Simulation summary

HfO₆Pb₂Zr (R3m, No. 160), neutral antisite Hf on the Pb sublattice (site 1 of 2), 30-atom simulation cell
functional: revPBE
remark: doubtful: the moment doesn't fit the electron count, so bands are partly filled on this k-mesh
cell spin magnetic moment: 0.817 μB
maximum atom-resolved spin moment: 0.539 μB

K₃NbO₉Ta₂ (P4/mmm, No. 123), neutral O vacancy (site 2 of 4), 30-atom simulation cell
functional: DFT-PBEsol
remark: doubtful: the moment doesn't fit the electron count, so bands are partly filled on this k-mesh
cell spin magnetic moment: 0.860 μB
maximum atom-resolved spin moment: 0.109 μB

AlAs₂B (P4̄m2, No. 115), neutral As vacancy, 32-atom simulation cell
functional: DFT-PBE
cell spin magnetic moment: 1 μB
maximum atom-resolved spin moment: 0.062 μB

ZrSi4GeN8 (I-4), neutral N vacancy (next to 2 Si), 28-atom cell
functional: DFT-r2SCAN
cell spin magnetic moment: 0.999 μB
maximum atom-resolved spin moment: 0.157 μB

BaS (I4/mmm, No. 139), S-site Sb, biaxial ε∥ = +1% on (001), 12.5% Sb
functional: DFT-HSE06
remark: doubtful: differences from other cells or methods may come from unequal k-meshes, smearings or other settings
cell spin magnetic moment: 1 μB
maximum atom-resolved spin moment: 0.350 μB

Cl₂O₂TiZn, Cl-site S (next to 2 Ti) in a sheet, 1 of 8 replaced
functional: DFT-PBE
cell spin magnetic moment: 1 μB
maximum atom-resolved spin moment: 0.512 μB

Al₂Ga₂NP₃ (C2, No. 5), N-site O, 1 of 4 replaced
functional: PBE+D3(BJ)
remark: doubtful
cell spin magnetic moment: 0.222 μB
maximum atom-resolved spin moment: 0.032 μB

AsSbSe₃ (Pnma, No. 62), Sb-site Si, 1 of 8 replaced
functional: r2SCAN+rVV10
cell spin magnetic moment: 1 μB
maximum atom-resolved spin moment: 0.207 μB

HInO₂ (Pmn2₁, No. 31), O-site P (4-fold site), 1 of 16 replaced
functional: PW91
cell spin magnetic moment: 1 μB
maximum atom-resolved spin moment: 0.291 μB

HfO₄V (Cmmm, No. 65), Hf-site Ta, 1 of 4 replaced
functional: DFT-PBE
cell spin magnetic moment: 5 μB
maximum atom-resolved spin moment: 1.232 μB

CuN₂TlZr (P4̄m2, No. 115), neutral Cu vacancy, 40-atom simulation cell
functional: HSEsol
remark: doubtful
cell spin magnetic moment: 0.250 μB
maximum atom-resolved spin moment: 0.033 μB

Cd₃Hg₃SSe₂Te₃ (Cm, No. 8), neutral antisite Te on the Hg sublattice (site 2 of 2), 36-atom simulation cell
functional: DFT-PBEsol
remark: doubtful
cell spin magnetic moment: 0.248 μB
maximum atom-resolved spin moment: 0.050 μB

CoSb₃ skutterudite, Co-site Ni, 12.5% Ni substitution
functional: DFT (LDA)
remark: doubtful
cell spin magnetic moment: 0.000 μB
maximum atom-resolved spin moment: 0.000 μB

Cd₅Se₆Zn (R3, No. 146), Cd-site Bi (site 2 of 3), 1 of 10 replaced
functional: AM05
remark: doubtful: the moment doesn't fit the electron count, so bands are partly filled on this k-mesh
cell spin magnetic moment: 0.778 μB
maximum atom-resolved spin moment: 0.431 μB

α-N₄Si₃, N-site S (site 4 of 4), 1 of 16 replaced
functional: DFT-r2SCAN
cell spin magnetic moment: 1 μB
maximum atom-resolved spin moment: 0.051 μB

Mn2V2O7 (C2/m), neutral Mn vacancy, 33-atom cell
functional: LDA+U
cell spin magnetic moment: 23 μB
maximum atom-resolved spin moment: 4.350 μB

NbO₄Y (P2/c, No. 13), neutral interstitial H atom, 24-atom simulation cell
functional: r2SCAN+rVV10
cell spin magnetic moment: 1 μB
maximum atom-resolved spin moment: 0.568 μB

InAlN2 (P3m1), neutral Al vacancy, 36-atom cell
functional: DFT (LDA)
remark: doubtful: the moment doesn't fit the electron count, so bands are partly filled on this k-mesh
cell spin magnetic moment: 2.875 μB
maximum atom-resolved spin moment: 0.552 μB

C₅Si₄Sn (P3m1, No. 156), neutral interstitial F atom, 30-atom simulation cell
functional: PBEsol+D3(BJ)
remark: doubtful
cell spin magnetic moment: 0.116 μB
maximum atom-resolved spin moment: 0.012 μB

Co₄GeSi₃ (R3, No. 146), neutral antisite Co on the Ge sublattice, 32-atom simulation cell
functional: DFT-PBE
cell spin magnetic moment: 4.96 μB
maximum atom-resolved spin moment: 1.786 μB

AlGaLi₂O₄ (C222₁, No. 20), Al-site Ti, 25% Ti substitution
functional: LAK
remark: doubtful
cell spin magnetic moment: 1 μB

C₂SiTi (P3m1, No. 156), Ti-site vanadium (site 1 of 3), 1 of 9 replaced
functional: TPSS
cell spin magnetic moment: 1 μB
maximum atom-resolved spin moment: 0.122 μB

BiSb₂ScTe₆, neutral antisite Bi on the Te sublattice (site 5 of 6) in a sheet, 20-atom simulation cell
functional: r2SCAN+rVV10
remark: doubtful: the moment doesn't fit the electron count, so bands are partly filled on this k-mesh
cell spin magnetic moment: 0.778 μB
maximum atom-resolved spin moment: 0.083 μB

SiO2 (P6322), B substituting for Si, 1 in 12
functional: DFT-PBE
cell spin magnetic moment: 1.002 μB
maximum atom-resolved spin moment: 0.194 μB

AsPN2F4 (Cm), C substituting for N (site 1 of 2), 1 in 6
functional: DFT (LDA)
cell spin magnetic moment: 1 μB
maximum atom-resolved spin moment: 0.253 μB

GeMg₂O₆Ti (R3, No. 146), Mg-site Cu (site 1 of 2), 1 of 8 replaced
functional: DFT-PBE
cell spin magnetic moment: 1 μB
maximum atom-resolved spin moment: 0.585 μB

2H-Se₂W, W-site vanadium, 1 of 8 replaced
functional: PBEsol+U
remark: doubtful: the moment doesn't fit the electron count, so bands are partly filled on this k-mesh
cell spin magnetic moment: 0.747 μB
maximum atom-resolved spin moment: 0.862 μB

Ga₃In₅S₃Se₅ (P1, No. 1), neutral antisite Se on the In sublattice (site 5 of 5), 32-atom simulation cell
functional: PBE+D3(BJ)
cell spin magnetic moment: 1 μB
maximum atom-resolved spin moment: 0.239 μB

Al₂N₃Sc (P3̄m1, No. 164), neutral interstitial H atom, 36-atom simulation cell
functional: DFT (LDA)
remark: doubtful
cell spin magnetic moment: 0.125 μB
maximum atom-resolved spin moment: 0.035 μB

BN (P-6m2), neutral B vacancy (site 1 of 2), 48-atom cell
functional: rev-vdW-DF2
cell spin magnetic moment: 2.999 μB
maximum atom-resolved spin moment: 0.554 μB

ZnSiN2 (P3m1), In substituting for Si, under -0.75% of biaxial strain in the (0001) plane (on the ordered crystal's own axes), 11.1% In
functional: PBEsol0
remark: doubtful
cell spin magnetic moment: 0.000 μB
maximum atom-resolved spin moment: 0.000 μB

alpha-F₃Ga, Ga-site Cd, 1 of 8 replaced
functional: DFT-r2SCAN
cell spin magnetic moment: 1 μB
maximum atom-resolved spin moment: 0.196 μB